Computed values

formula & symmetry & method & result \\
\hline
orthorhombic Na$_{2}$Ni$_{3}$Se$_{4}$ & Fmmm & r2SCAN & closest Ni–Se contact distance 2.30 Å; closest Na–Se contact distance 3.24 Å \\
tetragonal Mg$_{2}$FeRh$_{4}$Ge & P4/mmm & r2SCAN & K$_{0}$ 179 GPa \\
orthorhombic Nb$_{3}$V$_{2}$Mo & Cmmm & r2SCAN & cell volume per atom 16.3 Å³ per atom \\
tetragonal ScHfAu$_{2}$ & P4/mmm & r2SCAN & principal component of the electric field gradient at the scandium site 1.05 ×10²¹ V/m²; asymmetry parameter of the electric field gradient at Sc 0.00; magnitude of e²qQ/h at the Sc site 5.57 MHz; Sc NQR frequency ν$_{NQR}$ (highest line) 1.19 MHz; principal component of the electric field gradient at the hafnium site -5.93 ×10²¹ V/m²; asymmetry parameter of the electric field gradient at Hf 0.00 \\
tetragonal Sr$_{2}$Au$_{4}$ZnGe$_{3}$ & P-4m2 & r2SCAN & average interband ε₂ between 800 and 2500 nm 28 \\
monoclinic Sr$_{3}$Zn$_{2}$P$_{4}$ & C2/m & r2SCAN & C11 121 GPa; C12 28.8 GPa; C13 25.2 GPa; C22 109 GPa; C23 40.6 GPa; C33 107 GPa \\
triclinic C$_{4}$H$_{8}$Br$_{2}$CdO$_{4}$Pb$_{2}$ & P-1 & r2SCAN+rVV10 & C44 8.7 GPa; C55 7.8 GPa; C66 4.7 GPa; C14 1.5 GPa; C15 -2.2 GPa; C16 1.8 GPa \\
Rb2AcBiSe4 & P2/m & r2SCAN+rVV10 shifted to the HSE06 gap & n(589 nm) nearly ⊥ ab 2.60; refractive index n at 4° from [100] (λ = 589 nm) 2.82; refractive index along the b axis at 589 nm 2.97 \\
cubic EuRh$_{3}$C & Pm-3m & r2SCAN & maximum integrated spin magnetization within an atomic sphere 6.47 μ_B \\
trigonal CsScSnF$_{6}$ & P3 & r2SCAN shifted to the HSE06 gap & refractive index for 589 nm light polarised normal to the c axis 1.60; refractive index for 589 nm light polarised parallel to the c-axis 1.55 \\
monoclinic Rb$_{3}$NpO$_{4}$ & P2/c & r2SCAN & Np local moment 1.78 μ_B \\
TiTaSi2Sb2 & P4mm & r2SCAN & principal component of the electric field gradient at the titanium site -2.09 ×10²¹ V/m²; asymmetry parameter of the electric field gradient at Ti 0.00; magnitude of e²qQ/h at the Ti site 12.5 MHz; Ti NQR frequency ν$_{NQR}$ (highest line) 2.68 MHz; principal component of the electric field gradient at the tantalum site -14.0 ×10²¹ V/m²; asymmetry parameter of the electric field gradient at Ta 0.00 \\